{"formula": "Nb2C", "sg": "Pbcn", "xc": "PBE", "density ρ [g/cm³]": 7.784, "mean distance to the closest neighbouring atom [angstrom]": 2.179, "unit-cell edge length a [angstrom]": 4.970, "b [angstrom]": 6.249, "unit-cell edge length c [angstrom]": 5.435, "average Nb-site bond length (3 nearest neighbors) [angstrom]": 2.196, "experiment": "Nb2C (Fe2N type, P63/mmc): density = 7800 kg/m³, or 7.8 g/cm³"}
{"formula": "WCrB₄", "sg": "No. 187", "xc": "PBE", "density ρ [g/cm³]": 9.020, "mean distance to the closest neighbouring atom [angstrom]": 1.900, "unit-cell edge length a [angstrom]": 2.972, "unit-cell edge length c [angstrom]": 13.43, "average Cr-site bond length (10 nearest neighbors) [angstrom]": 2.215}
{"formula": "LaSbAl₂O₆", "sg": "No. 121", "xc": "r2SCAN", "density ρ [g/cm³]": 6.405, "mean distance to the closest neighbouring atom [angstrom]": 2.009, "unit-cell edge length a [angstrom]": 5.294, "unit-cell edge length c [angstrom]": 7.596, "average Sb-site bond length (12 nearest neighbors) [angstrom]": 2.665}
{"formula": "NiNaRbF₄", "sg": "No. 107", "xc": "PBEsol", "density ρ [g/cm³]": 3.846, "mean distance to the closest neighbouring atom [angstrom]": 2.145, "unit-cell edge length a [angstrom]": 3.992, "unit-cell edge length c [angstrom]": 13.18, "average Rb-site bond length (9 nearest neighbors) [angstrom]": 2.845}
{"formula": "Bi₅SbAs₆", "sg": "No. 8", "xc": "PBE", "density ρ [g/cm³]": 7.590, "mean distance to the closest neighbouring atom [angstrom]": 2.794, "unit-cell edge length a [angstrom]": 7.221, "b [angstrom]": 12.49, "unit-cell edge length c [angstrom]": 8.203, "angle between the a and c axes of the conventional cell [degrees]": 107.0}
{"formula": "Ca2FeSnO6", "sg": "P4/mmm", "xc": "PBEsol", "density ρ [g/cm³]": 4.933, "mean distance to the closest neighbouring atom [angstrom]": 2.038, "unit-cell edge length a [angstrom]": 3.913, "unit-cell edge length c [angstrom]": 7.710, "average Ca-site bond length (12 nearest neighbors) [angstrom]": 2.757}
{"formula": "Nb3Sb", "sg": "Pm-3n", "case": "+0.8% uniaxial strain along [001]", "xc": "PBE", "density ρ [g/cm³]": 8.974, "mean distance to the closest neighbouring atom [angstrom]": 2.720, "minimum distance from Nb to its nearest neighbors [angstrom]": 2.633, "maximum first-shell bond length around niobium [angstrom]": 3.253, "mean ε_trans [%]": -0.190, "experiment": "unstrained Nb3Sb (β-W, Pm-3n): density = 9.126 g/cm³"}
{"formula": "ordered MoS₁.₅Se₀.₅", "sg": "No. 164", "xc": "PBE+D3(BJ)", "density ρ [g/cm³]": 5.693, "mean distance to the closest neighbouring atom [angstrom]": 2.422, "unit-cell edge length a [angstrom]": 3.179, "unit-cell edge length c [angstrom]": 24.47}